fluorite CaF₂, Hᵢ, spin state with total moment 1 μB for defect charge 0 and 0 μB for defect charge -1 by HISS + one-dimensional multiphonon theory with HSE06 coupling (remark: one charge is never the lowest (negative U); such values missed their lab check badly, and real capture can be far faster) -> direct multiphonon capture cross-section at 300 K (electron capture at charge 0) 1.7e-18 cm²